Simulation summary

| Formula | Symmetry | Theory | c-axis electron mobility (tetragonal, trigonal or hexagonal) [cm²/(V s)] | Valley factor for conduction electrons |
|---|---|---|---|---|
| Ga2SiTe | I-42d | PBEsol, with HSE06's band energies | 170 | 6.4 |